Computed values

## tantalum nitride (TaN) [P-6m2], freestanding [2-1-10]-oriented nanowire, 0.92 nm in diameter,, 18 atoms/cell, cell formula Ta<sub>9</sub>N<sub>9</sub>, competing magnetic solution, m<sub>max</sub> = 0.22 μ_B, Σm_i = 0.29 μ_B
RPBE on rescaled r2SCAN geometries results
remark: functionals differ widely on its moments
E − E<sub>ref</sub> per 18-atom cell (ref. = spin state with local moments up to 0.55 μB and a summed moment of 0.9 μB): 0.004 eV